Calculated properties

According to RPBE//rev-vdW-DF2, SiH3(ads) on Ru(0001) with an initial acetylacetonate coverage of 1.9 per nm² (1.59 nm² cell, acac: acetylacetonate) (remark: the same calculation in rev-vdW-DF2 missed its lab check on clean surfaces; a bond is so stretched that an adsorbate may be little more than its pieces; the clean surface's cell may differ in width) has a change in adsorption energy from the clean surface (positive if weaker) of 0.45 eV.
According to rev-vdW-DF2, H* on Mo(110) with 11.4 pre-adsorbed O* per nm² (lateral cell area: 1.75 nm²) (remark: this method missed its lab check on clean surfaces; the layer has a lower arrangement that the search missed; the clean surface's cell may differ in width) has a change in adsorption energy from the clean surface (positive if weaker) of 0.27 eV.
At the r²SCAN+rVV10//rev-vdW-DF2 level, CH2CHCH2O on Rh(111) with 5.7 preadsorbed CO per nm² (lateral cell area: 1.57 nm²) (remark: the same calculation in rev-vdW-DF2 missed its lab check on clean surfaces; the slab's lower magnetic state isn't used; the clean surface's cell may differ in width) shows a change in adsorption energy from the clean surface (positive if weaker) of -0.25 eV.
At the rev-vdW-DF2 level, Ir(MeCp)(chd) adsorbed on Ir(111) precovered with 3.7 NH per nm² (1.61 nm² cell, chd: 1,3-cyclohexadiene) (remark: this method missed its lab check on clean surfaces; the search may have missed a lower arrangement of the layer; it binds differently on the clean surface) shows a change in adsorption energy from the clean surface (positive if weaker) of 0.24 eV.
According to r²SCAN+rVV10//rev-vdW-DF2, Al(CH3)3/NiAl(110) (Al/Ni termination, acac precoverage 1.2 × 10¹⁴ cm⁻²) (1.64 nm² cell, acac: acetylacetonate) (remark: the same calculation in rev-vdW-DF2 missed its lab check on clean surfaces; the clean surface's cell may differ in width) has a change in adsorption energy from the clean surface (positive if weaker) of -0.08 eV.
According to optB88-vdW//rev-vdW-DF2, atomic Cl adsorbed on Si-terminated CoSi2(111) precovered with 2.0 Co(Cp) per nm² (1.49 nm² cell) (remark: the same calculation in rev-vdW-DF2 missed its lab check on clean surfaces; the clean surface's cell may differ in width) has a change in adsorption energy from the clean surface (positive if weaker) of -0.55 eV.
According to optB88-vdW//rev-vdW-DF2, Cu(hfac)2 adsorbed on Al-terminated θ-CuAl2(001) precovered with 3.8 C2H5 per nm² (1.83 nm² cell, hfac: hexafluoroacetylacetonate) (remark: the same calculation in rev-vdW-DF2 missed its lab check on clean surfaces; the surface itself rearranges; it may split as it lands) has a change in adsorption energy from the clean surface (positive if weaker) of 1.64 eV.
According to RPBE//rev-vdW-DF2, SiH2Cl* on Ni–Si-terminated NiSi(111) with 1.9 preadsorbed Cp groups per nm² (lateral cell area: 1.54 nm²) (remark: the same calculation in rev-vdW-DF2 missed its lab check on clean surfaces; the clean surface's cell may differ in width) has a change in adsorption energy from the clean surface (positive if weaker) of -0.08 eV.